Computed values

RhNi2Zn3 [P4/mmm] was studied in DFT (LDA) (remark: doubtful: it includes the strain energy of another functional's geometry), where its ΔH_f equals -0.32 eV per atom.
Within rev-vdW-DF2, BaRhInSn [R3m] is found to have a density of states N(E) averaged over approximately E_F ± 0.2 eV of 0.791 states/eV per atom and a mean Fermi velocity ⟨v_F⟩ of 3.925 10⁵ m/s.